Simulation summary

Calculations on (dimethylamino)trimethylsilane adsorbed on bare tetragonal W2N(001), of the β-Mo2N type (1.46 nm² cell) with transition-state theory on optB88-vdW//r2SCAN+rVV10 (remark: not checked against measurements; its electronic state is in doubt; the slab has a lower form) yield an Arrhenius activation energy for molecular desorption (250 °C) of 1.43 eV, a decadic logarithm of the molecular desorption rate constant in s⁻¹ at 150 °C of 2.9, a decadic logarithm of the molecular desorption rate constant in s⁻¹ at 250 °C of 6.2, a decadic logarithm of the molecular desorption rate constant in s⁻¹ at 350 °C of 8.4 and a decadic logarithm of the molecular desorption rate constant in s⁻¹ at 450 °C of 9.9. With PBEsol ΔSCF on r2SCAN+rVV10 geometries, we obtain for a Ga atom (bonded to 2 C, and to 2 Ru and Al of the surface) of intact adsorbed GaEt3 on bare RuAl(110) (coverage 1.00 per nm²) (remark: its lab check passed, but had no case like this; partly dissociated, with a bond stretched by over 18%; its calibration, in a metal, may not carry over; at best metastable, as a reacted form is lower) a Ga 2p3/2 binding energy (referenced to the Fermi level, calibrated to one measured line) of 1116.11 eV. Calculations on rock salt-type GaN:Y (50% of cations) (stress-free, one quasi-random Ga24Y24N48 cell) with r2SCAN+rVV10 yield a V/N$_{cation}$ of 25.70 Å^3. Calculations on CH$_3$CC* -> CH$_2$CC* + H* on IrSi(011) with Si termination, in the b < a < c setting with rev-vdW-DF2 (remark: this method missed its lab check) yield an activation barrier relative to the adsorbed reactant of 1.22 eV.